DFT results

| Formula | Space group | System | Theory | Remark | Result |
|---|---|---|---|---|---|
| Cd4HgSe2Te3 | No. 8 | As(Te) center (site 2 of 3), on 1 of 9 sublattice sites | LDA | doubtful | total magnetic moment per cell 0.495 μ_B; highest spin moment of any atom 0.049 μ_B |
| AsOF | No. 14 | Ge(As) center, on 1 of 8 sublattice sites | r2SCAN+D3(BJ) | - | total magnetic moment per cell 1 μ_B; highest spin moment of any atom 0.166 μ_B |
| Mg2VO3 | No. 71 | N(O) center (site 2 of 2), on 1 of 18 sublattice sites | r²SCAN | doubtful | total magnetic moment per cell 0.002 μ_B; highest spin moment of any atom 2.282 μ_B |
| Rb2PoBr6 | Fm-3m | In substituting for Po, 1 in 4 | GGA-PBEsol | doubtful: the cell isn't fully relaxed | total magnetic moment per cell 0.579 μ_B; highest spin moment of any atom 0.046 μ_B |
| stannite CuMn2InSe4 | - | Ag(Mn) center, on 1 of 8 sublattice sites | r²SCAN | - | total magnetic moment per cell 4 μ_B; highest spin moment of any atom 4.372 μ_B |
| cristobalite-type germanium oxide | No. 92 | Ga(Ge) center, on 1 of 8 sublattice sites | OFR2 | - | total magnetic moment per cell 1 μ_B; highest spin moment of any atom 0.176 μ_B |
| La2S2Po | No. 164 | Bi(Po) center, on 1 of 6 sublattice sites | r²SCAN | - | total magnetic moment per cell 1 μ_B; highest spin moment of any atom 0.295 μ_B |
| CuMoO4-III | P-1 | As substituting for Cu, 1 in 4 | r²SCAN | not the ground state | total magnetic moment per cell 2 μ_B; highest spin moment of any atom 0.595 μ_B |
| Ga6As5Sb | No. 156 | Ge(Sb) center, on 1 of 4 sublattice sites | PBEsol+D3(BJ) | doubtful: the moment doesn't fit the electron count, so bands are partly filled on this k-mesh | total magnetic moment per cell 0.548 μ_B; highest spin moment of any atom 0.091 μ_B |
| PbSi2C3 | No. 156 | neutral v(C) center (site 3 of 6), supercell size: 36 atoms | rSCAN | doubtful: the moment doesn't fit the electron count, so bands are partly filled on this k-mesh | total magnetic moment per cell 2.107 μ_B; highest spin moment of any atom 0.195 μ_B |
| TaO2F (tantalum dioxide fluoride) | No. 74 | Ti(Ta) center, on 1 of 8 sublattice sites | r²SCAN | - | total magnetic moment per cell 1 μ_B; highest spin moment of any atom 0.199 μ_B |
| Ge2As2Te5 | No. 164 | Ge-site vanadium, on 1 of 8 sublattice sites | r2SCAN+rVV10 | - | total magnetic moment per cell 3 μ_B; highest spin moment of any atom 2.677 μ_B |
| RhFeNi2O6 | No. 146 | neutral Ni(Rh) center, supercell size: 40 atoms | r²SCAN | - | total magnetic moment per cell 29 μ_B; highest spin moment of any atom 3.864 μ_B |
| Rb2NaCrF6 | No. 225 | Sr(Rb) center, on 1 of 6 sublattice sites | r²SCAN | - | total magnetic moment per cell 10 μ_B; highest spin moment of any atom 2.956 μ_B |
| Cs2PdH2 | No. 58 | neutral v(H) center, supercell size: 30 atoms | LDA | - | total magnetic moment per cell 1.001 μ_B |
| Pb3O4 | Pbam | Ir substituting for Pb (site 1 of 2), 1 in 12 | r²SCAN | - | total magnetic moment per cell 1 μ_B; highest spin moment of any atom 0.500 μ_B |
| BaMg2Sb2 | No. 15 | Se(Sb) center, on 1 of 16 sublattice sites | GAM | doubtful | total magnetic moment per cell 1 μ_B |
| hexagonal dilithium peroxide | No. 194 | Hf(Li) center (site 2 of 2), on 1 of 16 sublattice sites | WC | - | total magnetic moment per cell 3 μ_B; highest spin moment of any atom 0.408 μ_B |
| CsBC2F8 | No. 11 | O(F) center (site 2 of 5), on 1 of 16 sublattice sites | HLE16 | - | total magnetic moment per cell 1.005 μ_B; highest spin moment of any atom 0.364 μ_B |
| ilmenite nickel titanium oxide | - | Si(Ni) center, on 1 of 8 sublattice sites | r²SCAN | not the ground state | total magnetic moment per cell 12 μ_B; highest spin moment of any atom 1.589 μ_B |
| zinc metasilicate ilmenite | - | W(Si) center, on 1 of 8 sublattice sites | r²SCAN | - | total magnetic moment per cell 2 μ_B |
| CaTi2O4-type magnesium chromite | - | neutral v(O) center (next to 3 Cr and 2 Mg), supercell size: 42 atoms | r²SCAN | not the ground state | total magnetic moment per cell 36 μ_B; highest spin moment of any atom 2.571 μ_B |
| CaSO4 (calcium sulphate) | No. 88 | neutral v(S) center, supercell size: 24 atoms | PBEsol+SOC | - | total magnetic moment per cell 2 μ_B; highest spin moment of any atom 0.468 μ_B; largest absolute orbital contribution to an atom's magnetic moment 0.007 μ_B |
| MgCu2SiS3Se | No. 8 | Br(S) center (site 2 of 2), on 1 of 12 sublattice sites | PBEsol+U | - | total magnetic moment per cell 0.998 μ_B; highest spin moment of any atom 0.231 μ_B |